Calculated properties

Si-CH₃-terminated amorphous SiO₂ (4.1 groups per nm²), reaction BuSH → SBu* + H* (by S-H scission, opening one of the surface's Si-O bonds; BuSH = butanethiol), at a gas pressure of 10 Pa, in a 1.45 nm² simulation cell | transition-state theory on r2SCAN+rVV10 (remark: this method missed its lab check on sticking probabilities; may include the release of crowding strain; one patch of a glass that a learned potential made; the slab may have a lower form) | Arrhenius activation energy of the reaction from the adsorbed state (250 °C): 1.16 eV | log10 of the prefactor of the reaction from the adsorbed state in s⁻¹ (250 °C): 11.6 | log10 of the rate constant of the reaction from the adsorbed state in s⁻¹ (250 °C): 0.5 | log10 of the reverse rate constant in s⁻¹ (250 °C): 5.8 | log10 of the forward rate per site in s⁻¹, ignoring the reverse reaction (250 °C): -7.5
amorphous InGaZnO4 (cooled at 270 K/ps), Zn atom (bonded to 4 O; 3.60 Å from the defect) at interstitial H (charge -1; as H on metal; nearest metals Zn at 1.6 Å, Zn at 1.8 Å, In at 2.7 Å, Zn at 3.2 Å and Zn at 3.6 Å) | r²SCAN (remark: such values missed their lab check; a learned potential made the glass; the structure isn't a minimum in HSE06; usually not the lowest form at this charge) | quadrupole coupling C_Q of ⁶⁷Zn: -15.7 MHz | field-gradient asymmetry η: 0.32